When the gas-phase reaction WCl5(PMe3) → WCl5 + PMe3 is calculated with a collision-limit estimate on CCSD(T)//PBE0-D3(BJ) (remark: not checked against measurements; spin-orbit coupling is treated only roughly), the log10 of an upper bound on the high-pressure rate constant in s⁻¹ at 200 °C is 2.3, the log10 of an upper bound on the high-pressure rate constant in s⁻¹ at 300 °C is 5.1 and the log10 of an upper bound on the high-pressure rate constant in s⁻¹ at 400 °C is 7.0.
When single Rh atom on freestanding pristine monolayer NbS$_{2}$ in the 1H phase (at its deepest site) is calculated with rev-vdW-DF2, the m$_{Hirshfeld}$(Rh) is 0.00 μB and the total spin magnetic moment is 0 μB.
When the aqueous equilibrium [AuCl(H2O)] ⇌ [AuCl(OH)]⁻ + H⁺ is calculated with PBE0-D3(BJ)/SMD//B3LYP-D4 with 12 explicit outer waters (remark: the same calculation in ωB97M-V/SMD missed its lab check; the method's mean absolute error on like measurements is 2.2 log units), the pK_a at 25 °C is 5.8.
When Zr(cyclo[CCHCHCHCH])Cp adsorbed on Si-terminated ZrSi2(021) (axes c < a < b) is calculated with r2SCAN+rVV10//rev-vdW-DF2 (remark: the same calculation in rev-vdW-DF2 missed its lab check), the formation energy with Zr(s), CH$_{4}$(g) and H$_{2}$(g) as reference states is 8.48 eV.
We ran r2SCAN-D4//ωB97X-D3(BJ) on the gas-phase dissociative electron attachment e⁻ + MoO2(NEt2) → MoO2 + NEt2⁻ (remark: not checked against measurements) and found that its thermochemical threshold at 0 K is 3.17 eV.
In experiments on InCu2Sc (Fm-3m), a = 6.362 Å (MnCu2Al type). When L21 InCu$_{2}$Sc is calculated with r2SCAN, the a is 6.363 Å.
When the gas-phase dissociative ionization e⁻ + Si(NMe2)(OEt) → Si(OEt) + NMe2⁺ + 2 e⁻ is calculated with CCSD(T)//ωB97X-D3(BJ) (remark: not checked against measurements; a ground state's spin is unsure; the ion is taken intact, though it has a lower isomer), the thermochemical threshold at 0 K is 12.95 eV.
We ran ωB97M-V without VV10//ωB97X-D3(BJ) on gaseous TiCl(NH2)2 (name: diamidochlorotitanium) and found that its μ is 3.19 D.